Simulation summary

Calculations on an anatase-type TiO2–GeO2 superlattice with (001) stacking (2 and 2 cation planes in turn, stress-free, space group P21/m, the ideal anatase cell's axes a ≤ b) with PBEsol on r²SCAN+rVV10 geometries (remark: not checked against measurements) yield an average a-axis dynamical effective charge of germanium of 4.21 e, an average Z*bb(Ge) of 4.26 e, a mean germanium Born dynamical charge along c of 4.65 e, an average a-axis dynamical effective charge of titanium of 6.00 e, an average Z*bb(Ti) of 6.37 e and a mean titanium Born dynamical charge along c of 4.70 e.
With PBEsol on r²SCAN+rVV10 geometries, we obtain for perovskite BaTiO3 with 1 Ge for Ti in 8 formula units (stress-free, space group R3m, pseudocubic axes a ≤ b ≤ c) (remark: not checked against measurements) an average a-axis dynamical effective charge of germanium of 5.41 e, an average Z*bb(Ge) of 5.41 e, a mean germanium Born dynamical charge along c of 5.41 e, an average a-axis dynamical effective charge of oxygen of -3.00 e, an average Z*bb(O) of -3.00 e and a mean oxygen Born dynamical charge along c of -3.00 e.